CaLaAu₃ intermetallic (Cmcm) was studied in r²SCAN, where its bare plasma frequency ω_pl equals 3.76 eV, its root-mean-square Fermi velocity equals 4.52 ×10⁵ m/s, its ρ·λ equals 17.3 ×10⁻¹⁶ Ω m², its min. plasma freq. equals 3.58 eV, its ħω_p (max) equals 4.07 eV and its ρλ product along the best axis equals 14.3 ×10⁻¹⁶ Ω m². La₈Sb₃Te₄Se (R3̄m) was studied in r2SCAN+rVV10, where its bare plasma frequency ω_pl equals 3.27 eV, its root-mean-square Fermi velocity equals 5.26 ×10⁵ m/s, its ρ·λ equals 25.5 ×10⁻¹⁶ Ω m², its min. plasma freq. equals 3.14 eV, its ħω_p (max) equals 3.34 eV and its ρλ product along the best axis equals 24.6 ×10⁻¹⁶ Ω m². WN (Pm-3m) was studied in r²SCAN, where its bare plasma frequency ω_pl equals 5.46 eV, its root-mean-square Fermi velocity equals 7.15 ×10⁵ m/s and its ρ·λ equals 12.0 ×10⁻¹⁶ Ω m². Within r²SCAN, La₂RuPd intermetallic (Amm2) is found to have a bare plasma frequency ω_pl of 2.92 eV, a root-mean-square Fermi velocity of 4.30 ×10⁵ m/s, a ρ·λ of 25.8 ×10⁻¹⁶ Ω m², a min. plasma freq. of 2.57 eV, a ħω_p (max) of 3.38 eV and a ρλ product along the best axis of 18.8 ×10⁻¹⁶ Ω m². Ba₆Zn₅ intermetallic (Immm) was studied in r²SCAN, where its bare plasma frequency ω_pl equals 2.56 eV, its root-mean-square Fermi velocity equals 3.31 ×10⁵ m/s, its ρ·λ equals 26.9 ×10⁻¹⁶ Ω m², its min. plasma freq. equals 2.30 eV, its ħω_p (max) equals 2.87 eV and its ρλ product along the best axis equals 21.3 ×10⁻¹⁶ Ω m². Sr2Au3ZnAl4 (P-4m2) was studied in r²SCAN, where its bare plasma frequency ω_pl equals 5.13 eV, its root-mean-square Fermi velocity equals 6.99 ×10⁵ m/s, its ρ·λ equals 13.4 ×10⁻¹⁶ Ω m², its min. plasma freq. equals 3.65 eV, its ħω_p (max) equals 5.73 eV and its ρλ product along the best axis equals 10.7 ×10⁻¹⁶ Ω m². the calcium scandium selenide Ca₃ScSe₄ (Cmmm) was studied in r²SCAN, where its bare plasma frequency ω_pl equals 2.90 eV, its root-mean-square Fermi velocity equals 5.08 ×10⁵ m/s, its ρ·λ equals 30.1 ×10⁻¹⁶ Ω m², its min. plasma freq. equals 2.67 eV, its ħω_p (max) equals 3.22 eV and its ρλ product along the best axis equals 24.4 ×10⁻¹⁶ Ω m². Within r²SCAN, Sc₂Rh₂Ga₃ intermetallic (C2/m) is found to have a bare plasma frequency ω_pl of 3.95 eV, a root-mean-square Fermi velocity of 4.66 ×10⁵ m/s, a ρ·λ of 16.3 ×10⁻¹⁶ Ω m², a min. plasma freq. of 3.45 eV, a ħω_p (max) of 4.49 eV and a ρλ product along the best axis of 14.1 ×10⁻¹⁶ Ω m². Within r²SCAN, Sc4RhIr (C2/c) is found to have a bare plasma frequency ω_pl of 2.24 eV, a root-mean-square Fermi velocity of 2.14 ×10⁵ m/s, a ρ·λ of 23.0 ×10⁻¹⁶ Ω m², a min. plasma freq. of 1.83 eV, a ħω_p (max) of 2.86 eV and a ρλ product along the best axis of 15.3 ×10⁻¹⁶ Ω m². Within r2SCAN+rVV10, Na3Pa2NpSe6 (C2/m) is found to have a bare plasma frequency ω_pl of 0.67 eV, a root-mean-square Fermi velocity of 1.10 ×10⁵ m/s, a ρ·λ of 140 ×10⁻¹⁶ Ω m², a min. plasma freq. of 0.36 eV, a ħω_p (max) of 0.91 eV and a ρλ product along the best axis of 79.5 ×10⁻¹⁶ Ω m². LaMn2PN (Cmcm) was studied in r²SCAN, where its bare plasma frequency ω_pl equals 1.97 eV, its root-mean-square Fermi velocity equals 2.27 ×10⁵ m/s, its ρ·λ equals 30.6 ×10⁻¹⁶ Ω m², its min. plasma freq. equals 1.14 eV, its ħω_p (max) equals 2.40 eV and its ρλ product along the best axis equals 21.7 ×10⁻¹⁶ Ω m². Within r²SCAN, Cr2MnGeN (I4/mcm) is found to have a bare plasma frequency ω_pl of 3.92 eV, a root-mean-square Fermi velocity of 3.64 ×10⁵ m/s, a ρ·λ of 12.6 ×10⁻¹⁶ Ω m², a min. plasma freq. of 3.43 eV, a ħω_p (max) of 4.74 eV and a ρλ product along the best axis of 9.25 ×10⁻¹⁶ Ω m². Within r²SCAN, SrZrPt₂Ga₂ intermetallic (P3̄m1) is found to have a bare plasma frequency ω_pl of 4.05 eV, a root-mean-square Fermi velocity of 4.51 ×10⁵ m/s, a ρ·λ of 15.2 ×10⁻¹⁶ Ω m², a min. plasma freq. of 3.03 eV, a ħω_p (max) of 4.47 eV and a ρλ product along the best axis of 13.3 ×10⁻¹⁶ Ω m². Within r²SCAN, Ca2YIn (P4mm) is found to have a bare plasma frequency ω_pl of 2.36 eV, a root-mean-square Fermi velocity of 3.12 ×10⁵ m/s, a ρ·λ of 31.3 ×10⁻¹⁶ Ω m², a min. plasma freq. of 2.24 eV, a ħω_p (max) of 2.42 eV and a ρλ product along the best axis of 30.9 ×10⁻¹⁶ Ω m². Ba₈Ca intermetallic (I4/mmm) was studied in r²SCAN, where its bare plasma frequency ω_pl equals 1.51 eV, its root-mean-square Fermi velocity equals 2.26 ×10⁵ m/s, its ρ·λ equals 52.7 ×10⁻¹⁶ Ω m², its min. plasma freq. equals 1.46 eV, its ħω_p (max) equals 1.62 eV and its ρλ product along the best axis equals 42.2 ×10⁻¹⁶ Ω m². Within r²SCAN, Pd2Ag13 (P-1) is found to have a bare plasma frequency ω_pl of 7.02 eV, a root-mean-square Fermi velocity of 10.9 ×10⁵ m/s, a ρ·λ of 11.5 ×10⁻¹⁶ Ω m², a min. plasma freq. of 6.49 eV, a ħω_p (max) of 7.55 eV and a ρλ product along the best axis of 10.3 ×10⁻¹⁶ Ω m². the barium rhodium arsenide Ba₆Rh₂As (C2/m) was studied in r2SCAN+rVV10, where its bare plasma frequency ω_pl equals 1.43 eV, its root-mean-square Fermi velocity equals 2.49 ×10⁵ m/s, its ρ·λ equals 63.5 ×10⁻¹⁶ Ω m², its min. plasma freq. equals 0.96 eV, its ħω_p (max) equals 1.64 eV and its ρλ product along the best axis equals 48.5 ×10⁻¹⁶ Ω m². V₅MoRu₄ intermetallic (P4/mmm) was studied in r²SCAN, where its bare plasma frequency ω_pl equals 4.81 eV, its root-mean-square Fermi velocity equals 3.69 ×10⁵ m/s, its ρ·λ equals 8.60 ×10⁻¹⁶ Ω m², its min. plasma freq. equals 4.07 eV, its ħω_p (max) equals 5.14 eV and its ρλ product along the best axis equals 7.54 ×10⁻¹⁶ Ω m². Within r²SCAN, MgCu2As2 (I4/mmm) is found to have a bare plasma frequency ω_pl of 5.48 eV, a root-mean-square Fermi velocity of 7.39 ×10⁵ m/s, a ρ·λ of 12.7 ×10⁻¹⁶ Ω m², a min. plasma freq. of 4.66 eV, a ħω_p (max) of 6.83 eV and a ρλ product along the best axis of 8.47 ×10⁻¹⁶ Ω m². Within r²SCAN, Co₂YAsN (Cmcm) is found to have a bare plasma frequency ω_pl of 2.65 eV, a root-mean-square Fermi velocity of 2.65 ×10⁵ m/s, a ρ·λ of 20.6 ×10⁻¹⁶ Ω m², a min. plasma freq. of 2.36 eV, a ħω_p (max) of 2.94 eV and a ρλ product along the best axis of 17.9 ×10⁻¹⁶ Ω m². Within r²SCAN, Sr₃Cu₂Ga₉ intermetallic (Immm) is found to have a bare plasma frequency ω_pl of 3.64 eV, a root-mean-square Fermi velocity of 6.23 ×10⁵ m/s, a ρ·λ of 24.7 ×10⁻¹⁶ Ω m², a min. plasma freq. of 2.93 eV, a ħω_p (max) of 4.10 eV and a ρλ product along the best axis of 20.1 ×10⁻¹⁶ Ω m². the silver platinum oxide Ag₂Pt₃O₈ (C2/m) was studied in r²SCAN, where its bare plasma frequency ω_pl equals 0.71 eV, its root-mean-square Fermi velocity equals 1.26 ×10⁵ m/s, its ρ·λ equals 140 ×10⁻¹⁶ Ω m², its min. plasma freq. equals 0.50 eV, its ħω_p (max) equals 0.83 eV and its ρλ product along the best axis equals 99.6 ×10⁻¹⁶ Ω m². Within r2SCAN+rVV10, the cesium lithium cadmium antimonide Cs₂LiCdSb₂ (Ibam) is found to have a bare plasma frequency ω_pl of 1.94 eV, a root-mean-square Fermi velocity of 2.68 ×10⁵ m/s, a ρ·λ of 40.2 ×10⁻¹⁶ Ω m², a min. plasma freq. of 0.51 eV, a ħω_p (max) of 2.35 eV and a ρλ product along the best axis of 27.4 ×10⁻¹⁶ Ω m². Within r²SCAN, CePtCd intermetallic (P6̄2m) is found to have a bare plasma frequency ω_pl of 3.04 eV, a root-mean-square Fermi velocity of 2.77 ×10⁵ m/s, a ρ·λ of 17.1 ×10⁻¹⁶ Ω m², a min. plasma freq. of 2.83 eV, a ħω_p (max) of 3.42 eV and a ρλ product along the best axis of 12.9 ×10⁻¹⁶ Ω m². Sr₂AuZn₃ intermetallic (Fmmm) was studied in r²SCAN, where its bare plasma frequency ω_pl equals 4.97 eV, its root-mean-square Fermi velocity equals 6.38 ×10⁵ m/s, its ρ·λ equals 14.1 ×10⁻¹⁶ Ω m², its min. plasma freq. equals 4.19 eV, its ħω_p (max) equals 5.35 eV and its ρλ product along the best axis equals 12.6 ×10⁻¹⁶ Ω m². La10Au3As8O10 (I4/m) was studied in r²SCAN, where its bare plasma frequency ω_pl equals 2.63 eV, its root-mean-square Fermi velocity equals 10.1 ×10⁵ m/s, its ρ·λ equals 72.2 ×10⁻¹⁶ Ω m², its min. plasma freq. equals 0.11 eV, its ħω_p (max) equals 3.22 eV and its ρλ product along the best axis equals 48.1 ×10⁻¹⁶ Ω m². Within r²SCAN, the hafnium manganese silicide Hf₂MnSi₂ (C2/m) is found to have a bare plasma frequency ω_pl of 2.04 eV, a root-mean-square Fermi velocity of 2.13 ×10⁵ m/s, a ρ·λ of 29.6 ×10⁻¹⁶ Ω m², a min. plasma freq. of 1.51 eV, a ħω_p (max) of 2.37 eV and a ρλ product along the best axis of 23.1 ×10⁻¹⁶ Ω m². Within r²SCAN, the plutonium rhodium silicide PuRh₂Si₂ (I4/mmm) is found to have a bare plasma frequency ω_pl of 1.81 eV, a root-mean-square Fermi velocity of 1.94 ×10⁵ m/s, a ρ·λ of 33.3 ×10⁻¹⁶ Ω m², a min. plasma freq. of 1.77 eV, a ħω_p (max) of 1.88 eV and a ρλ product along the best axis of 31.5 ×10⁻¹⁶ Ω m². Within r²SCAN, Sc₂CoRhGa₄ intermetallic (Amm2) is found to have a bare plasma frequency ω_pl of 3.19 eV, a root-mean-square Fermi velocity of 3.40 ×10⁵ m/s, a ρ·λ of 17.6 ×10⁻¹⁶ Ω m², a min. plasma freq. of 2.82 eV, a ħω_p (max) of 3.66 eV and a ρλ product along the best axis of 13.4 ×10⁻¹⁶ Ω m². Ti₂PdAl₃ intermetallic (P6₃/mmc) was studied in r²SCAN, where its bare plasma frequency ω_pl equals 2.58 eV, its root-mean-square Fermi velocity equals 2.75 ×10⁵ m/s, its ρ·λ equals 22.6 ×10⁻¹⁶ Ω m², its min. plasma freq. equals 2.21 eV, its ħω_p (max) equals 3.18 eV and its ρλ product along the best axis equals 16.1 ×10⁻¹⁶ Ω m². Within r²SCAN, SrMg11Rh (C2/m) is found to have a bare plasma frequency ω_pl of 4.00 eV, a root-mean-square Fermi velocity of 5.11 ×10⁵ m/s, a ρ·λ of 17.5 ×10⁻¹⁶ Ω m², a min. plasma freq. of 3.59 eV, a ħω_p (max) of 4.36 eV and a ρλ product along the best axis of 15.7 ×10⁻¹⁶ Ω m². Within r²SCAN, Ta₂Pt intermetallic (Fmmm) is found to have a bare plasma frequency ω_pl of 5.77 eV, a root-mean-square Fermi velocity of 4.94 ×10⁵ m/s, a ρ·λ of 7.91 ×10⁻¹⁶ Ω m², a min. plasma freq. of 5.19 eV, a ħω_p (max) of 6.73 eV and a ρλ product along the best axis of 5.53 ×10⁻¹⁶ Ω m².